First-principles data

Cu3Al (Pmmn), freestanding [001]-oriented nanowire, 0.49 nm in diameter,, with the a axis shorter than b, 7 atoms per repeat, as Al2Cu5 by r²SCAN (remark: partly reconstructed from the ideal cut; magnetic here, unlike the bulk, perhaps spuriously) => mean change in bond length after relaxation, relative to the as-cut structure -1.5 %, maximum transverse internuclear separation d_max in the wire 3.6 Å
RhSi (Pnma), freestanding [100]-oriented nanowire, 0.79 nm in diameter,, 20 atoms per repeat, as Rh10Si10 by r²SCAN (remark: partly reconstructed from the ideal cut) => mean change in bond length after relaxation, relative to the as-cut structure -0.8 %, maximum transverse internuclear separation d_max in the wire 6.5 Å
Al3Sc (Pm-3m), freestanding [100]-oriented nanowire, 2.53 nm in diameter,, 120 atoms per repeat, as Al90Sc30 by r²SCAN => mean change in bond length after relaxation, relative to the as-cut structure -0.4 %, maximum transverse internuclear separation d_max in the wire 24.5 Å
TaSi2 (P6222), freestanding [10-10]-oriented nanowire, 0.82 nm in diameter,, 30 atoms per repeat, as Ta10Si20 by r²SCAN => mean change in bond length after relaxation, relative to the as-cut structure -1.5 %, maximum transverse internuclear separation d_max in the wire 7.0 Å